Calculated properties

At the DFT-r2SCAN level, monoclinic Ca3Ir2C (C2/c) shows a number of electrons in occupied 5d states per Ir atom of 8.3, a barycentre of the filled part of the Ir 5d band referenced to the Fermi energy of -2.69 eV, a number of electrons in occupied 2p states per C atom of 3.4 and a barycentre of the filled part of the C 2p band referenced to the Fermi energy of -4.37 eV. According to DFT-r2SCAN, tetragonal NdRh2B2C (I4/mmm) has a number of electrons in occupied 2p states per C atom of 3.3 and a barycentre of the filled part of the C 2p band referenced to the Fermi energy of -4.12 eV. At the r²SCAN+rVV10 level, monoclinic Sr6Bi3As (P2_1/c) shows a number of electrons in occupied 6s states per Bi atom of 1.8, a VBM-referenced center of mass of the occupied Bi 6s partial DOS of -9.52 eV, a number of electrons in occupied 6p states per Bi atom of 4.9, a VBM-referenced center of mass of the occupied Bi 6p partial DOS of -0.91 eV, a number of electrons in occupied 4s states per As atom of 1.8 and a VBM-referenced center of mass of the occupied As 4s partial DOS of -9.32 eV. At the DFT-r2SCAN level, monoclinic Na8Cu5O10 (Cm) shows a number of electrons in occupied 3d states per Cu atom of 9.1, a VBM-referenced center of mass of the occupied Cu 3d partial DOS of -3.24 eV, a number of electrons in occupied 2p states per O atom of 5.2 and a VBM-referenced center of mass of the occupied O 2p partial DOS of -3.30 eV. According to DFT-r2SCAN, orthorhombic La5Pd2Ge2 (Cmce) has a number of electrons in occupied 5d states per La atom of 2.1, a barycentre of the filled part of the La 5d band referenced to the Fermi energy of -1.79 eV, a number of electrons in occupied 4f states per La atom of 0.2, a barycentre of the filled part of the La 4f band referenced to the Fermi energy of -1.60 eV, a number of electrons in occupied 4d states per Pd atom of 9.2 and a barycentre of the filled part of the Pd 4d band referenced to the Fermi energy of -3.33 eV. According to DFT-r2SCAN, tetragonal Ti5Ge3 (I4/mcm) has a number of electrons in occupied 3d states per Ti atom of 3.0, a barycentre of the filled part of the Ti 3d band referenced to the Fermi energy of -1.46 eV, a number of electrons in occupied 4s states per Ge atom of 1.4, a barycentre of the filled part of the Ge 4s band referenced to the Fermi energy of -9.15 eV, a number of electrons in occupied 4p states per Ge atom of 3.2 and a barycentre of the filled part of the Ge 4p band referenced to the Fermi energy of -3.13 eV. According to DFT-r2SCAN, hexagonal Ta3S4 (P6_3/m) has a number of electrons in occupied 5d states per Ta atom of 4.1, a barycentre of the filled part of the Ta 5d band referenced to the Fermi energy of -3.35 eV, a number of electrons in occupied 3p states per S atom of 4.4 and a barycentre of the filled part of the S 3p band referenced to the Fermi energy of -4.84 eV. According to DFT-r2SCAN, cubic BaSrAgSn (F-43m) has a number of electrons in occupied 5p states per Ba atom of 6.0, a barycentre of the filled part of the Ba 5p band referenced to the Fermi energy of -13.51 eV, a number of electrons in occupied 4d states per Ag atom of 9.9, a barycentre of the filled part of the Ag 4d band referenced to the Fermi energy of -4.28 eV, a number of electrons in occupied 5s states per Sn atom of 1.7 and a barycentre of the filled part of the Sn 5s band referenced to the Fermi energy of -6.45 eV. At the DFT-r2SCAN level, SrCu5As3 (Cmcm) shows a number of electrons in occupied 3d states per Cu atom of 9.7, a barycentre of the filled part of the Cu 3d band referenced to the Fermi energy of -3.21 eV, a number of electrons in occupied 4s states per As atom of 1.7, a barycentre of the filled part of the As 4s band referenced to the Fermi energy of -11.60 eV, a number of electrons in occupied 4p states per As atom of 4.3 and a barycentre of the filled part of the As 4p band referenced to the Fermi energy of -3.79 eV. According to r²SCAN+rVV10, triclinic C23H14Br2O (P-1) has a number of electrons in occupied 4p states per Br atom of 5.0 and a VBM-referenced center of mass of the occupied Br 4p partial DOS of -2.62 eV. According to DFT-r2SCAN, tetragonal Y2FeNi3Ge4 (P-4m2) has a number of electrons in occupied 4d states per Y atom of 2.2, a barycentre of the filled part of the Y 4d band referenced to the Fermi energy of -2.82 eV, a number of electrons in occupied 3d states per Fe atom of 6.7, a barycentre of the filled part of the Fe 3d band referenced to the Fermi energy of -2.63 eV, a number of electrons in occupied 3d states per Ni atom of 8.9 and a barycentre of the filled part of the Ni 3d band referenced to the Fermi energy of -2.17 eV. According to r²SCAN+rVV10, monoclinic CsB5O6(OH)4·2H2O (C2/c) has a number of electrons in occupied 5p states per Cs atom of 6.0, a VBM-referenced center of mass of the occupied Cs 5p partial DOS of -4.88 eV, a number of electrons in occupied 1s states per H atom of 0.4, a VBM-referenced center of mass of the occupied H 1s partial DOS of -6.09 eV, a number of electrons in occupied 2p states per B atom of 1.1 and a VBM-referenced center of mass of the occupied B 2p partial DOS of -4.50 eV. According to r²SCAN+rVV10, BaSr2SnS4 (Imma) has a number of electrons in occupied 5p states per Ba atom of 6.0, a VBM-referenced center of mass of the occupied Ba 5p partial DOS of -12.02 eV, a number of electrons in occupied 5s states per Sn atom of 1.9, a VBM-referenced center of mass of the occupied Sn 5s partial DOS of -5.10 eV, a number of electrons in occupied 5p states per Sn atom of 1.6 and a number of electrons in occupied 3p states per S atom of 5.3. According to DFT-r2SCAN, tetragonal YbNi4P2 (P4_2/mnm) has a number of electrons in occupied 5d states per Yb atom of 2.4, a number of electrons in occupied 4f states per Yb atom of 13.6, a barycentre of the filled part of the Yb 4f band referenced to the Fermi energy of -0.40 eV, a number of electrons in occupied 3d states per Ni atom of 8.8, a barycentre of the filled part of the Ni 3d band referenced to the Fermi energy of -2.20 eV and a number of electrons in occupied 3p states per P atom of 3.8. According to r²SCAN+rVV10, tetragonal Rb2HgCl2F2 (I4/mmm) has a number of electrons in occupied 2p states per F atom of 5.8 and a VBM-referenced center of mass of the occupied F 2p partial DOS of -2.51 eV. According to r²SCAN+rVV10, tetragonal Cs2RbTaTe4 (I-42m) has a number of electrons in occupied 5s states per Te atom of 1.8, a VBM-referenced center of mass of the occupied Te 5s partial DOS of -9.86 eV, a number of electrons in occupied 5p states per Te atom of 4.8 and a VBM-referenced center of mass of the occupied Te 5p partial DOS of -1.22 eV.